First-principles data

r2SCAN gives Pca2₁ Hf$_{0.25}$Zr$_{0.75}$O$_{2}$ with 6.25% Ti on the cation sites (0 GPa, one Zr$_{23}$Hf$_{7}$Ti$_{2}$O$_{64}$ quasirandom supercell, lowest of the unconstrained ferroelectric switching paths found, 32 formula units) (remark: not checked against measurements; may be too low; the saddle is unconfirmed) a barrier height for polarization switching of 33.2 meV per formula unit. HSE06 on r²SCAN+rVV10 geometries gives wurtzite AlN co-doped with Mg (16.7% of cation sites) and Zr (16.7% of cation sites) ((0001) film with ε$_{xx}$ = ε$_{yy}$ = -3% in the film plane, one Al$_{32}$Mg$_{8}$Zr$_{8}$N$_{48}$ SQS supercell, all dipoles reversed together via the layered hexagonal structure) (remark: not checked against measurements) a barrier height for polarization switching of 466.3 meV per formula unit. HSE06 on r²SCAN+rVV10 geometries predicts that anion-doped polar o-HfO$_{2}$ with 3.12% of the anion sites occupied by N and 1.56% of the O sites vacant as charge compensation ((111) film at 0% biaxial strain, Hf32O61N2 cell, lowest unconstrained path found for polarization reversal in 32 formula units) (remark: not checked against measurements) has a barrier height for polarization switching of 60.3 meV per formula unit. r²SCAN+rVV10 predicts that Pca2₁ HfO$_{2}$ with 6.25% Nd on cation sites, compensated by vacancies on 1.56% of O sites ((111) epitaxial film, biaxial strain of -2%, alloy modelled by one Hf$_{30}$Nd$_{2}$O$_{63}$ SQS, spatially uniform switching by oxygen transit through the metal planes, via Pbcm) (remark: not checked against measurements) has a barrier height for polarization switching of 142.2 meV per formula unit, an E$_{reversed}$ − E$_{initial}$ (dopants fixed in place) of 10.2 meV per formula unit, a ferroelectric polarization P$_{s}$ along c, half of the total reversal 2P_s of 65.3 μC/cm2 and a P$_{s}$ (⊥ film plane) of 39.0 μC/cm2. LDA gives wurtzite ZnO with Li on 25% of the cation sites and In on 25% of the cation sites (stress-free, one quasi-random Zn24Li12In12O48 cell, lowest unconstrained path found for polarization reversal in 48 formula units) (remark: not checked against measurements) a barrier height for polarization switching of 26.4 meV per formula unit. LDA gives wurtzite GaN co-doped with Mg (16.7% of cation sites) and Zr (16.7% of cation sites) ((0001) epitaxial film, 0% biaxial strain, alloy modeled by one Ga$_{32}$Mg$_{8}$Zr$_{8}$N$_{48}$ SQS, polarization reversal of 48 formula units along the lowest path found without constraints) (remark: not checked against measurements) a barrier height for polarization switching of 90.5 meV per formula unit. PBEsol predicts that Pca2₁ HfO$_{2}$ with 6.25% Gd on cation sites, compensated by vacancies on 1.56% of O sites ((001) epitaxial film, -1% biaxial strain, alloy modeled by one Hf$_{30}$Gd$_{2}$O$_{63}$ SQS, polarization reversal of 32 formula units along the lowest path found without constraints) (remark: not checked against measurements; the path passes a structure below both polar states) has a barrier height for polarization switching of 30.0 meV per formula unit. r²SCAN+rVV10 predicts that wurtzite GaN with Lu on 33.3% of the cation sites ((0001) film at -2% biaxial strain, one quasi-random Ga32Lu16N48 cell, uniform polarization reversal through the layered hexagonal structure) (remark: not checked against measurements) has a barrier height for polarization switching of 446.8 meV per formula unit, an E$_{reversed}$ − E$_{initial}$ (dopants fixed in place) of 2.1 meV per formula unit and a ferroelectric polarization P$_{s}$ along c, half of the total reversal 2P_s of 121.5 μC/cm2. r²SCAN+rVV10 predicts that orthorhombic Pca2₁ Hf$_{0.5}$Zr$_{0.5}$O$_{2}$ ((011) epitaxial film, -2% biaxial strain, alloy modeled by one Hf$_{16}$Zr$_{16}$O$_{64}$ SQS, polarization reversal of 32 formula units along the lowest path found without constraints) (remark: not checked against measurements; the path passes a structure below both polar states) has a barrier height for polarization switching of 21.9 meV per formula unit. LDA gives polar orthorhombic (Pca21) Hf0.5Zr0.5O2 with Sr on 3.12% of the cation sites and compensating vacancies on 1.56% of the O sites ((111) film at -3% biaxial strain, one quasi-random Zr16Hf15SrO63 cell, uniform polarization reversal with oxygen crossing the cation planes, through Pbcm) (remark: not checked against measurements) a barrier height for polarization switching of 115.2 meV per formula unit, an E$_{reversed}$ − E$_{initial}$ (dopants fixed in place) of -2.1 meV per formula unit and a ferroelectric polarization P$_{s}$ along c, half of the total reversal 2P_s of 62.6 μC/cm2. r²SCAN+rVV10 predicts that wurtzite Al$_{0.67}$Sc$_{0.33}$N co-doped with Mg (4.17% of cation sites) and Si (4.17% of cation sites) (0 GPa, one Al$_{28}$Sc$_{16}$Si$_{2}$Mg$_{2}$N$_{48}$ quasirandom supercell, lowest of the unconstrained ferroelectric switching paths found, 48 formula units) (remark: not checked against measurements) has a barrier height for polarization switching of 61.8 meV per formula unit. r²SCAN+rVV10 predicts that Pca2₁ ZrO$_{2}$ with 12.5% Ce on the cation sites (-2% biaxially strained (001) film, disorder represented by a single Zr$_{28}$Ce$_{4}$O$_{64}$ SQS, concerted polarization flip along the tetragonal pathway) (remark: not checked against measurements) has a barrier height for polarization switching of 25.6 meV per formula unit, an E$_{reversed}$ − E$_{initial}$ (dopants fixed in place) of 4.5 meV per formula unit and a ferroelectric polarization P$_{s}$ along c, half of the total reversal 2P_s of 53.2 μC/cm2. PBEsol gives polar orthorhombic (Pca21) HfO$_{2}$ with Ca on 6.25% of the cation sites and W on 6.25% of the cation sites (0 GPa, one Hf$_{28}$Ca$_{2}$W$_{2}$O$_{64}$ quasirandom supercell, lowest of the unconstrained ferroelectric switching paths found, 32 formula units) (remark: not checked against measurements) a barrier height for polarization switching of 35.1 meV per formula unit. r2SCAN gives polar orthorhombic (Pca21) Hf$_{0.5}$Zr$_{0.5}$O$_{2}$ with Zn on 6.25% of the cation sites and W on 6.25% of the cation sites (0 GPa, one Hf$_{14}$Zr$_{14}$Zn$_{2}$W$_{2}$O$_{64}$ quasirandom supercell, lowest of the unconstrained ferroelectric switching paths found, 32 formula units) (remark: not checked against measurements) a barrier height for polarization switching of 25.8 meV per formula unit. LDA predicts that wz-GaN with a cation-site In concentration of 8.33% ((0001) film with ε$_{xx}$ = ε$_{yy}$ = +2% in the film plane, one Ga$_{44}$In$_{4}$N$_{48}$ SQS supercell, all dipoles reversed together via the layered hexagonal structure) (remark: not checked against measurements) has a barrier height for polarization switching of 471.0 meV per formula unit, an E$_{reversed}$ − E$_{initial}$ (dopants fixed in place) of 0.0 meV per formula unit and a ferroelectric polarization P$_{s}$ along c, half of the total reversal 2P_s of 126.1 μC/cm2. LDA predicts that Pca2₁ ZrO$_{2}$ with 6.25% Ba on cation sites, compensated by vacancies on 3.12% of O sites ((111) epitaxial film, biaxial strain of -2%, alloy modelled by one Zr$_{30}$Ba$_{2}$O$_{62}$ SQS, spatially uniform switching by oxygen transit through the metal planes, via Pbcm) (remark: not checked against measurements) has a barrier height for polarization switching of 98.2 meV per formula unit, an E$_{reversed}$ − E$_{initial}$ (dopants fixed in place) of -5.5 meV per formula unit and a ferroelectric polarization P$_{s}$ along c, half of the total reversal 2P_s of 57.0 μC/cm2. r2SCAN predicts that anion-doped polar o-ZrO$_{2}$ with 3.12% of the anion sites occupied by N and 1.56% of the O sites vacant as charge compensation ((001) thin film, ε$_{biaxial}$ = -2%, Zr$_{32}$O$_{61}$N$_{2}$ supercell, coherent switching by interchange of the polar and spacer layers) (remark: not checked against measurements) has a barrier height for polarization switching of 54.7 meV per formula unit, an E$_{reversed}$ − E$_{initial}$ (dopants fixed in place) of 39.3 meV per formula unit and a ferroelectric polarization P$_{s}$ along c, half of the total reversal 2P_s of 55.5 μC/cm2. r²SCAN+rVV10 predicts that polar orthorhombic (Pca21) ZrO2 with Lu on 6.25% of the cation sites and compensating vacancies on 1.56% of the O sites ((111) film at +2% biaxial strain, one quasi-random Zr30Lu2O63 cell, uniform polarization reversal with the polar and spacer layers swapping roles) (remark: not checked against measurements) has a barrier height for polarization switching of 17.5 meV per formula unit, an E$_{reversed}$ − E$_{initial}$ (dopants fixed in place) of 7.2 meV per formula unit, a ferroelectric polarization P$_{s}$ along c, half of the total reversal 2P_s of 41.7 μC/cm2 and a P$_{s}$ (⊥ film plane) of 23.7 μC/cm2. r2SCAN predicts that wurtzite Al$_{0.67}$Sc$_{0.33}$N co-doped with Zn (4.17% of cation sites) and Hf (4.17% of cation sites) (zero stress, single Al$_{28}$Sc$_{16}$Hf$_{2}$Zn$_{2}$N$_{48}$ SQS, homogeneous polarization switching via the nonpolar h-BN-like phase) (remark: not checked against measurements) has a barrier height for polarization switching of 69.8 meV per formula unit, an E$_{reversed}$ − E$_{initial}$ (dopants fixed in place) of 8.0 meV per formula unit and a ferroelectric polarization P$_{s}$ along c, half of the total reversal 2P_s of 106.5 μC/cm2. LDA predicts that Pca2₁ Hf$_{0.5}$Zr$_{0.5}$O$_{2}$ with 6.25% Ba on cation sites, compensated by vacancies on 3.12% of O sites ((001) epitaxial film, biaxial strain of 0%, alloy modelled by one Hf$_{15}$Zr$_{15}$Ba$_{2}$O$_{62}$ SQS, spatially uniform switching by oxygen transit through the metal planes, via Pbcm) (remark: not checked against measurements) has a barrier height for polarization switching of 127.5 meV per formula unit, an E$_{reversed}$ − E$_{initial}$ (dopants fixed in place) of -0.2 meV per formula unit and a ferroelectric polarization P$_{s}$ along c, half of the total reversal 2P_s of 60.0 μC/cm2. r2SCAN gives wurtzite AlN co-doped with Ca (8.33% of cation sites) and Hf (8.33% of cation sites) ((0001) film with ε$_{xx}$ = ε$_{yy}$ = +3% in the film plane, one Al$_{40}$Ca$_{4}$Hf$_{4}$N$_{48}$ SQS supercell, all dipoles reversed together via the layered hexagonal structure) (remark: not checked against measurements) a barrier height for polarization switching of 187.8 meV per formula unit, an E$_{reversed}$ − E$_{initial}$ (dopants fixed in place) of 10.4 meV per formula unit and a ferroelectric polarization P$_{s}$ along c, half of the total reversal 2P_s of 106.3 μC/cm2. PBEsol gives wurtzite AlN co-doped with Sr (4.17% of cation sites) and Ge (4.17% of cation sites) (0 GPa, one Al$_{44}$Sr$_{2}$Ge$_{2}$N$_{48}$ quasirandom supercell, lowest of the unconstrained ferroelectric switching paths found, 48 formula units) (remark: not checked against measurements) a barrier height for polarization switching of 84.8 meV per formula unit. HSE06 on r²SCAN+rVV10 geometries gives Pca2₁ HfO$_{2}$ with 6.25% Lu on cation sites, compensated by vacancies on 1.56% of O sites ((111) epitaxial film, biaxial strain of +2%, alloy modelled by one Hf$_{30}$Lu$_{2}$O$_{63}$ SQS, spatially uniform switching by oxygen transit through the metal planes, via Pbcm) (remark: not checked against measurements) a barrier height for polarization switching of 205.4 meV per formula unit. HSE06 on r²SCAN+rVV10 geometries predicts that wz-ZnS with a cation-site Mg concentration of 50% (zero stress, single Zn$_{24}$Mg$_{24}$S$_{48}$ SQS, homogeneous polarization switching via the nonpolar h-BN-like phase) (remark: not checked against measurements) has a barrier height for polarization switching of 205.1 meV per formula unit.